crystal & system & functional & remark & principal ⁷⁵As hyperfine value (smallest in size) [MHz] & principal ⁷⁵As hyperfine value (middle in size) [MHz] & principal ⁷⁵As hyperfine value (largest in size) [MHz] \\
\hline
GaAs & gallium monovacancy complexed with a boron-for-gallium substitution (VGa–BGa), charge -2, spin 1/2, about Cs symmetry, nucleus: As with 3 Ga at 2.42 to 2.45 Å, 3.78 Å from the atom with the most spin, mean of 2 alike & hybrid DFT (HSE06) & the isotropic part lacks core polarization; in a test radical the isotropic part was over 25% off the all-electron value & 106 & 108 & 142 \\